First-principles data

monoclinic HfO2(001) sandwiched between TaN(001) electrodes, Ta atom (bonded to 1 O at 2.21 Å, 5 N at 2.22 to 2.32 Å and 1 Ta at 2.78 Å; in the electrode's outer plane) in a stack
functional: PBEsol ΔSCF on r2SCAN geometries
remark: atoms' shifts narrowly missed their lab check; one small model of the interface; the stack has a lower, rebuilt form
Ta 4f core-level shift relative to the free TaF5 molecule (solid BE from E_F, molecular BE from E_vac): -11.29 eV
ΔBE (Ta 4f, vs. electrode-interior mean): 0.22 eV
initial-state ΔBE(Ta 4f) vs. mean line in the electrode interior: 0.15 eV
final-state effect on the tantalum 4f binding energy relative to the average inside the electrode: 0.07 eV

metal-insulator-metal stack (amorphous Ta2O5, TiN(001) electrodes, O excess of 5.2 atoms/nm²), Ta atom (bonded to 5 O at 1.83 to 2.18 Å; 3.3 Å into the amorphous Ta2O5 from the electrode's outer plane) in a stack
functional: PBEsol ΔSCF on r2SCAN geometries
remark: atoms' shifts narrowly missed their lab check; one small model of the interface; a final state screened by an electron from the metal, up to 1 eV under the poorly screened one; the oxide's binding energies are probably too high
Ta 4f core-level shift relative to the free TaF5 molecule (solid BE from E_F, molecular BE from E_vac): -10.04 eV